[r²SCAN] Zr6In4AlGa (I4/mmm): E_form = -0.47 eV atom⁻¹
[GGA-PBEsol] Ag3Sb (P6_3/mmc): E_form = 0.01 eV atom⁻¹; vs experiment: Ag3Sb (phase not stated): formation enthalpy = -23 kJ/mol (298 K)